Formula; Space group; Theory; BSE binding energy of the lowest singlet exciton [eV]; E(first bright exciton) − E(S1) [meV]; Total oscillator strength density of the lowest-lying bright exciton [per nm³]; Lowest bright exciton oscillator strength for optimally polarised light [per nm³]; Exciton singlet–triplet splitting [meV]
NbOCl₃; Imm2, #44; the Bethe-Salpeter equation (on r2SCAN's bands); 1.615; 344; 0.53; 1.6; 427.3